DFT results

reaction Rh(EtCp)(cod)* + H* → Rh(cod)* + EtCpH* on Rh(211), EtCpH: 1-ethylcyclopentadiene, cod: 1,5-cyclooctadiene
functional: RPBE//rev-vdW-DF2
remark: an adsorbate's ring lies on the surface, and has nearly left its metal; the saddle is only one stage's, and another may be higher; a lower path, on which other bonds change too, may exist; the barrier may be far too high, as the path may not begin at the reactant's lowest pose; DFT didn't follow the whole path
activation barrier from the separately adsorbed reactants: 1.04 eV

reaction IrCp(CO)2* + H* → Ir(CO)2* + CpH* on Ir(211) precovered with 5.5 H per nm², slab area 1.82 × 10⁻¹⁴ cm² per cell
functional: r2SCAN+rVV10//rev-vdW-DF2
remark: the same calculation in rev-vdW-DF2 missed its lab check on clean surfaces' barriers; an adsorbate's ring lies on the surface, and has nearly left its metal; the barrier may be too low, as DFT didn't follow the whole path; only an estimate, as no saddle converged
activation barrier from the separately adsorbed reactants: 1.18 eV

HI* + F* → HF* + I* over Mo(110) at an F precoverage of 10.7 per nm², slab area 1.12 × 10⁻¹⁴ cm² per cell
functional: r2SCAN+rVV10//rev-vdW-DF2
remark: the same calculation in rev-vdW-DF2 missed its lab check on clean surfaces' barriers; an adsorbed state may be short-lived; the layer rearranges into a higher form than its reference, and a lower one may exist; the layer has a lower arrangement that the search missed
activation barrier from the separately adsorbed reactants: 0.22 eV
reverse activation barrier from the separately adsorbed products: 1.33 eV

conversion of Al(CH3)* + H* to Al* + CH4* over the platinum (111) surface
functional: RPBE//rev-vdW-DF2
activation barrier from the separately adsorbed reactants: 1.58 eV

reaction Ru(EtCp)2* + H* → Ru(EtCp)* + EtCpH* on Ru(10-15) precovered with 11.8 H per nm², 1.69 nm² cell, EtCpH: 1-ethylcyclopentadiene
functional: RPBE//rev-vdW-DF2
remark: an adsorbate's ring lies on the surface, and has nearly left its metal; an adsorbed state may be short-lived; the barrier may be too low, as DFT didn't follow the whole path; DFT didn't follow the whole path
activation barrier from the separately adsorbed reactants: 1.13 eV

the reaction Si2H6* + F* → SiH3SiH2* + HF* on Si-terminated tetragonal MoSi2(112) precovered with 14.5 F per nm², 1.24 nm² cell
functional: RPBE//rev-vdW-DF2
remark: the surface itself rearranges; the layer rearranges into a lower form than its reference; the layer has a lower arrangement that the search missed; the barrier may be too high, as the path starts above the reactants' lowest state; the layer rearranges into a higher form than its reference, and a lower one may exist; may include a further rebuilding of the surface
activation barrier from the separately adsorbed reactants: 3.26 eV

the reaction ZrCl4* + AlH2* → AlH2Cl* + ZrCl3* on Al-terminated D023-ZrAl3(110)
functional: RPBE//rev-vdW-DF2
activation barrier from the separately adsorbed reactants: 0.48 eV